Simulation summary

1. Zn4Rh5Mo (No. 123): DFT (r2SCAN) Rh–Zn nearest-neighbor distance 2.56 Å, Mo–Rh nearest-neighbor distance 2.70 Å
2. AgC4PN4F2 (No. 57): DFT (r2SCAN) modulus of rigidity (G) 2.8 GPa, Young's modulus 7.6 GPa, Poisson's ratio ν 0.38, density 2.16 g/cm³, bulk modulus B 7.9 GPa, A_U 6.8
3. Ga4Pd4Mg3 (No. 71): DFT (r2SCAN) mean Mg Bader volume 6.1 Å^3, mean Pd Bader volume 24.5 Å^3, mean Ga Bader volume 16.9 Å^3
4. SnNi5Lu (No. 62): DFT (r2SCAN) distance between nearest nickel atoms 2.38 Å, Ni–Sn nearest-neighbor distance 2.52 Å, Lu–Ni nearest-neighbor distance 2.74 Å
5. VAgOF4 (No. 14): DFT (r2SCAN) electron effective mass m_e* at 13° from a 33 m_e
6. Ba5SrCa5 (P-6m2): DFT (r2SCAN) electronic DOS at the Fermi energy 0.74 per eV per atom
7. BeCs2GeSe4 (No. 70): r2SCAN+rVV10 Be–Se nearest-neighbor distance 2.28 Å, Ge–Se nearest-neighbor distance 2.35 Å, Cs–Se nearest-neighbor distance 3.67 Å
8. Sn2Bi2Te5 (No. 164): r2SCAN+rVV10 valence-band hole effective mass within the ab plane 0.24 m_e, c-axis hole effective mass 0.71 m_e
9. Sn2Pd8B (No. 71): DFT (r2SCAN) Pd 4d orbital occupancy per atom 9.3, centre of gravity of the occupied Pd 4d states with respect to the Fermi energy -2.97 eV, Sn 5s orbital occupancy per atom 1.3, centre of gravity of the occupied Sn 5s states with respect to the Fermi energy -8.13 eV, Sn 5p orbital occupancy per atom 2.5, centre of gravity of the occupied Sn 5p states with respect to the Fermi energy -4.04 eV
10. C15H9F3O2 (No. 4): DFT (r2SCAN) r²SCAN energy gap without spin-orbit interaction 3.24 eV
11. Nb8La3O24 (No. 12): DFT (r2SCAN) atomic volume 14.0 Å³/atom
12. Mo3W2Ta (No. 123): DFT (r2SCAN) compression modulus 278 GPa
13. Rh4Pt4In (I4/mmm): DFT (r2SCAN) reflectivity at 450 nm 68 %, reflectivity at 550 nm 72 %, reflectivity at 633 nm 73 %, reflectivity at 650 nm 73 %
14. CaRb2CsF5 (No. 71): DFT (r2SCAN) Cs 5p orbital occupancy per atom 5.9, occupied Cs 5p band center relative to the valence band maximum -5.06 eV, Rb 4p orbital occupancy per atom 6.0, occupied Rb 4p band center relative to the valence band maximum -7.25 eV, F 2p orbital occupancy per atom 5.8, occupied F 2p band center relative to the valence band maximum -0.58 eV
15. MnCa5Cl12 (No. 12): r2SCAN+U+rVV10 mean Ca Bader volume 13.1 Å^3, mean Mn Bader volume 11.7 Å^3, mean Cl Bader volume 33.2 Å^3
16. ordered FrBr0.75Cl0.25 (No. 221): r2SCAN+rVV10 atomic volume 48.7 Å³/atom
17. La8P3Te4S (No. 166): r2SCAN+rVV10 absorption cross section per particle volume (C_abs/V) for a small sphere immersed in water, 400 to 700 nm 8.5 μm²/μm³, absorption cross section per particle volume (C_abs/V) for a small sphere immersed in water, 700 to 1350 nm 20 μm²/μm³
18. RhKP (No. 129): r2SCAN+rVV10 electronic DOS at the Fermi energy 0.52 per eV per atom
19. Y3Pd2Cu (P21/m): DFT (r2SCAN) unscreened free-electron (Drude) plasma energy 2.96 eV, smallest eigenvalue of the unscreened plasma frequency tensor 2.56 eV, lowest plasmon frequency 11.70 eV, −ε_1/ε_2 at 633 nm 0.35, opaque-surface solar absorptance α_sol 41 %, luminous transmittance of a 10 nm thick film 36 %
20. Cu2MgY2 (No. 127): DFT (r2SCAN) elastic stiffness constant C11 82.8 GPa, elastic stiffness constant C12 61.7 GPa, elastic stiffness constant C13 53.6 GPa, elastic stiffness constant C33 83.4 GPa, elastic stiffness constant C44 10.6 GPa, elastic stiffness constant C66 16.4 GPa
21. AlZn2AgS4 (No. 121): r2SCAN shifted to the HSE06 gap ordinary-ray index of refraction at a wavelength of 589 nm 2.39, n (E ∥ c, λ = 589 nm) 2.36
22. NiTl2AsF6 (No. 2): r2SCAN+U V_zz(Tl) -3.26 ×10²¹ V/m², electric field gradient asymmetry η at the thallium nucleus 0.81, V_zz(Ni) -4.97 ×10²¹ V/m², electric field gradient asymmetry η at the nickel nucleus 0.11, Ni quadrupolar coupling constant C_Q (absolute value) 19.5 MHz, highest-frequency Ni NQR line 9.75 MHz
23. Mn3V2Ti (No. 123): DFT (r2SCAN) Ti 3d orbital occupancy per atom 2.9, centre of gravity of the occupied Ti 3d states with respect to the Fermi energy -1.81 eV, V 3d orbital occupancy per atom 3.9, centre of gravity of the occupied V 3d states with respect to the Fermi energy -2.00 eV, Mn 3d orbital occupancy per atom 5.9, centre of gravity of the occupied Mn 3d states with respect to the Fermi energy -2.28 eV
24. In5LiI6 (No. 12): r2SCAN+rVV10 In 5s orbital occupancy per atom 1.8, occupied In 5s band center relative to the valence band maximum -3.39 eV, In 5p orbital occupancy per atom 1.1, I 5p orbital occupancy per atom 5.3, occupied I 5p band center relative to the valence band maximum -2.56 eV